First-principles data

| crystal | space group | theory | result |
|---|---|---|---|
| LaInSn6 | P4/mmm | r2SCAN meta-GGA | elastic shear modulus 13.5 GPa; modulus of elasticity in tension 37.3 GPa; Poisson ratio (ν) 0.38; density 7.31 g cm⁻³; bulk modulus of elasticity 53.9 GPa; universal anisotropy index (5G_V/GR + KV/KR − 6) 3.0 |
| Sn₆RhLa₂ | Amm2 | r2SCAN meta-GGA | resistivity–mean free path product along the worst axis 116 ×10⁻¹⁶ Ω m² |
| ThFeBr | P3̄m1 | r2SCAN+rVV10 | magnetic moment on the iron atom 2.21 Bohr magnetons; magnetic moment on the thorium atom -0.35 Bohr magnetons |
| FeCuSe₄ | P2/m | r2SCAN meta-GGA | copper 3d density of states at the Fermi energy per eV per copper atom 0.29; iron 3d density of states at the Fermi energy per eV per iron atom 0.44; selenium 4p density of states at the Fermi energy per eV per selenium atom 0.30 |